Compound  Case  Functional  Remark  Result
anatase TiO2 with 1 Zr for Ti in 8 formula units  stress-free, space group P-42m, the ideal anatase cell's axes a ≤ b  PBEsol on r2SCAN+rVV10 geometries  not checked against measurements  avg. O Born effective charge (BEC, aa component) -3.21 e; average Born effective charge of O along the b axis -3.21 e; mean Born effective charge Z*<sub>cc</sub> of O -2.80 e
rutile TiO2 with 2 La for Ti and 1 O vacancy in 8 formula units  lowest arrangement found, (001) film at -2% biaxial strain, space group P1, the ideal rutile cell's axes a ≤ b  PBEsol on r2SCAN+rVV10 geometries  not checked against measurements; the rutile cell is partly reconstructed  avg. O Born effective charge (BEC, aa component) -2.44 e; average Born effective charge of O along the b axis -2.51 e; mean Born effective charge Z*<sub>cc</sub> of O -2.80 e
16-formula-unit anatase TiO<sub>2</sub> cell containing 1 Ba_Ti and 2 F_O  most stable of the configurations tested, unstressed P-4m2 structure, axes as in ideal anatase with a ≤ b  PBEsol on r2SCAN+rVV10 geometries  not checked against measurements  avg. O Born effective charge (BEC, aa component) -3.09 e; average Born effective charge of O along the b axis -3.09 e; mean Born effective charge Z*<sub>cc</sub> of O -2.85 e; avg. F Born effective charge (BEC, aa component) -2.22 e; average Born effective charge of F along the b axis -2.22 e; mean Born effective charge Z*<sub>cc</sub> of F -0.87 e
perovskite polymorph of LaAlO<sub>3</sub>  pseudomorphic (111) layer, equibiaxial strain +2%, crystal symmetry R-3c, pseudocubic axis convention a ≤ b ≤ c  PBEsol on r2SCAN+rVV10 geometries  not checked against measurements  avg. O Born effective charge (BEC, aa component) -2.45 e; average Born effective charge of O along the b axis -2.45 e; mean Born effective charge Z*<sub>cc</sub> of O -2.45 e